First-principles data

| crystal | functional | remark | Mo-rich formation energy for charge state q = 0, with tellurium supplied from solid Te [eV] | S-rich formation energy for charge state q = 0, with tellurium supplied from solid Te [eV] |
|---|---|---|---|---|
| V_S–Te_S vacancy–substitution complex, coplanar, in isolated monolayer 2H-MoS2 | hybrid DFT (HSE06) | a lower bound, as the guest's own compounds aren't counted; not checked against measurements | 0.99 | 3.91 |